Computed values

Calculations on BH2 adsorbed on Ir(211) precovered with 1.6 acac per nm² (1.82 nm² cell, acac: acetylacetonate) with rev-vdW-DF2 (remark: the layer rearranges into a lower form than its reference; an adsorbed state may be short-lived; the search may have missed a lower arrangement of the layer) yield a q_ads (Bader) of 0.09 e, a work function shift upon adsorption of -0.03 eV and a top harmonic vibrational frequency of the adsorbed species of 1731 cm⁻¹. Calculations on a Ga atom (neighbours O at 1.86, 1.92 and 2.05 Å; H at 1.71 Å; nearest metal Ga at 2.58 Å; 1.43 Å from the defect) at an O vacancy holding one H (charge -1; as H on metal; the missing O was bonded to 2 Ga and 1 Zn; nearest metals Ga at 1.4 Å, Ga at 1.6 Å, Zn at 1.7 Å, Zn at 3.2 Å and Zn at 3.3 Å) in amorphous Ga-Zn oxide (Ga:Zn = 1:5) with LAK ΔSCF on r2SCAN geometries (remark: not checked against measurements; a learned potential made the glass; it may ionize in a larger cell; metals trap two of the electrons, and in HSE06 such forms are almost never as stable as charge +1; without the cell's charged background, about 0.2 eV higher per unit of positive charge) yield a ΔEB(Ga 2p) with respect to the pristine-film Ga average of -0.37 eV. Calculations on the reaction SiH3N(CH3)2* → SiH2N(CH3)2* + H* on Si-terminated Mo3Si(110) precovered with 16.3 O per nm² (1.35 nm² cell) with RPBE//rev-vdW-DF2 (remark: the surface itself rearranges; counts from the reactant's rearranged layer; the top may be too high, as its layer is in a higher form than the reactant's; the search may have missed a lower arrangement of the layer; may include a further rebuilding of the surface; it binds differently on the clean surface) yield a ΔΔE_TS (covered − clean, each vs. gas phase) of 1.48 eV. With r²SCAN, we obtain for a F-on-O substitution neighboring a Zr-on-La substitution in hexagonal lanthanum(III) oxide (charge q = +2, host site O (CN 6, d(O–La) = 2.73 Å)) (remark: such values missed their lab check, which had only other elements) a defect-induced change in the 3d binding energy of one lanthanum atom 4.9 Å from the center of the defect (initial-state model, relative to the perfect crystal) of 0.37 eV. With PBEsol ΔSCF on HSE06 geometries, we obtain for an O atom (bonded to 1 Si at 1.65 Å, 1 Zr at 2.07 Å and 1 Hf at 2.47 Å; 3.6 Å from the defect's centre; at the interface) at an O vacancy with added 2 H (charge +2; 0.7 Å into the amorphous SiO2 from the interface) in a stack of o-Hf₀.₅Zr₀.₅O₂(100) on a-SiO₂ (remark: atoms' shifts narrowly missed their lab check; one small model of the interface; the alloy is an ordered stand-in; includes a wider rearrangement of the stack) a ΔEB(O 1s) relative to the mean defect-free o-Hf₀.₅Zr₀.₅O₂ line of 1.00 eV, an initial-state ΔEB of O 1s relative to the mean line in orthorhombic Hf₀.₅Zr₀.₅O₂ without the defect of 0.50 eV and a final-state part of the O 1s CLS vs. the mean line in the interior of defect-free o-Hf₀.₅Zr₀.₅O₂ of 0.50 eV. Calculations on an Al atom (bonded to 3 O at 1.76 to 1.78 Å and 1 N at 1.89 Å; bonded to the added N; 5.2 Å into the amorphous Al2O3 from the interface) at an O vacancy with added N (charge +1; 5.3 Å into the amorphous Al2O3 from the interface) in a stack of amorphous Al2O3 on amorphous InGaZn4O7 with PBEsol ΔSCF on HSE06 geometries (remark: atoms' shifts narrowly missed their lab check; one small model of the interface; the frozen core made Al's shifts 12% off in test molecules) yield a ΔEB(Al 2p) referenced to the average line position inside the a-Al₂O₃ layer without the defect of 0.30 eV, an Al 2p ΔBE (initial-state part, ref. mean BE inside a-Al₂O₃ without the defect) of 0.37 eV and an Al 2p final-state shift, referenced to the mean peak position in the interior of the pristine amorphous Al₂O₃ of -0.07 eV. With HSE06-D3(BJ)//r2SCAN+rVV10 with a ωB97M-V cluster correction, we obtain for the etch step (*Si)(*SiH)2SiCl + HF(g) → (*Si)(*SiH)SiClF + *SiH2 (HF breaking the Si-Si chain bond) on H-Si(110) surface with each top Si atom singly terminated (in-plane cell area of 1.25 nm²) (remark: r2SCAN+rVV10 missed its lab check on barriers) an energy barrier from the adsorbed reactants to the transition state of 2.35 eV, an E(TS) − E(separated reactants) of 2.14 eV and a backward activation energy Ea,b of 2.00 eV. Calculations on dissociation of adsorbed SiH₃Cl into SiH₃* and Cl* on Si-terminated MoSi₂(112) (tetragonal phase) bearing 4.0 N(CH₃)₂ per nm² (A = 1.24 nm²) with r2SCAN+rVV10//rev-vdW-DF2 (remark: the same calculation in rev-vdW-DF2 missed its lab check on clean surfaces' barriers; the barrier may be too low, as DFT didn't follow the whole path) yield a transition-state energy relative to the adsorbed reactant of 1.55 eV and an ETS relative to the gas-phase reactant of 1.21 eV. With LAK on r2SCAN geometries, we obtain for a Zn atom (bonded to 4 O; 3.04 Å from the defect) at interstitial H (charge +1; as a hydroxyl; nearest metals Ga at 2.4 Å, Zn at 2.5 Å, In at 2.9 Å, Zn at 3.0 Å and Ga at 3.3 Å) in amorphous InGaZnO4 (cooled at 3 K/ps) (remark: such values missed their lab check; a learned potential made the glass) a ⁶⁷Zn quadrupole coupling constant (C_Q) of -16.3 MHz. Calculations on a Zr-on-Hf substitution neighboring N in an interstitial position in monoclinic hafnium dioxide (charge +3, atom: O with 1 N at 1.44 Å and 3 Hf at 2.24 to 2.60 Å, 1.4 Å from the defect) with r²SCAN yield a ground-state q_Bader(O) of -0.88 e and a Δq_Bader(O) relative to the pristine bulk of 0.47 e. Calculations on the step MoF₅* + Al* → MoF₄* + AlF* on Mo(110) with a preadsorbed Al coverage of 14.3 nm⁻² (A = 1.12 nm²) with optB88-vdW//rev-vdW-DF2 (remark: the same calculation in rev-vdW-DF2 missed its lab check on clean surfaces' barriers; an adsorbed state may be short-lived; it may split as it lands) yield an energy barrier measured from the isolated adsorbed reactants of 0.53 eV. With LAK on r2SCAN geometries, we obtain for an In atom (bonded to 6 O; 2.00 Å from the defect) at an O vacancy (charge +2; the missing O was bonded to 3 In and 1 Ga; nearest metals In at 2.0 Å, In at 2.0 Å, Ga at 2.2 Å, In at 2.6 Å and Ga at 3.7 Å) in amorphous ternary oxide containing indium and gallium in a mole ratio of 3 to 1 (remark: such values missed their lab check, which had only other elements; a learned potential made the glass) a nuclear quadrupole interaction constant C_Q(¹¹⁵In) of -183 MHz. Calculations on the dissociation step H₂(a) → 2 H(a) over Ru(0001) with an adlayer of 3.9 C₂H₅ per nm² (A = 1.02 nm²) with harmonic transition-state theory on optB88-vdW//rev-vdW-DF2 (remark: the same calculation in rev-vdW-DF2 missed its lab check on clean surfaces' barriers; any barrier to entering the layer is left out) yield a log10(reaction probability per collision from the gas) at 300 °C, site blocking by the layer ignored of 0.0. With r²SCAN, we obtain for a Zn atom (bonded to 4 O; to 5 O without the defect; 2.56 Å from the defect) at an O vacancy (charge +2; the missing O was bonded to 1 In, 1 Ga and 2 Zn; nearest metals Zn at 2.6 Å, In at 2.6 Å, Ga at 2.7 Å, Zn at 2.8 Å and Ga at 3.2 Å) in amorphous multicomponent oxide with In, Ga and Zn cations in a mole ratio of 1:1:4 (remark: not checked against measurements; a learned potential made the glass; without the cell's charged background, about 0.2 eV higher per unit of positive charge; with the core hole its sign may differ) an initial-state contribution to the Zn 1s binding energy shift from the average over Zn atoms in the defect-free film of 0.52 eV and a Zn 1s BE shift (initial state only, same atom, defective minus pristine) of 0.36 eV. With PBEsol, we obtain for the band of the O-H stretch of hydrogen-bonded OH bonded to Si (one mode per cell) at the reacting site before the step O-HfCl3* + H2S → O-HfCl2(SH)* + HCl (earlier: HfCl4 binds at O-H and loses Cl as HCl) on α-cristobalite SiO₂(101) with a single-silanol density of 4.9 nm⁻² (simulation cell of 1.6 nm²) (remark: not checked against measurements; rough, from few k-points) an IR intensity per cell summed over both in-plane directions of 770 km/mol. Calculations on a C atom (in a molecule with no bond to the surface; bonded to 3 H and Pt; one of 3 alike) of intact adsorbed Pt(MeCp)Me3 on bare (110) face of NiAl (adsorbate coverage of 1.08 per nm²) with PBEsol ΔSCF on r2SCAN+rVV10 geometries (remark: its lab check passed, but had no case like this; the hole is probably overscreened in this small cell; a charge-transfer final state, so the main line may lie higher) yield a C 1s binding energy (referenced to the Fermi level, calibrated to one measured line) of 284.12 eV.